K$_{2}$PtS$_{2}$(011) [Immm] with a Nb$_{2}$C(100) [Pnma] overlayer by r²SCAN+rVV10 -> d$_{min}$ (film–substrate) 2.53 Å, interface dipole 1.77 eV
Sb$_{2}$Se$_{3}$(100) [Pnma] with a V$_{3}$Sb(110) [Pm$\bar{3}$n] overlayer by r²SCAN+rVV10 -> d$_{min}$ (film–substrate) 2.40 Å, interface dipole -0.984 eV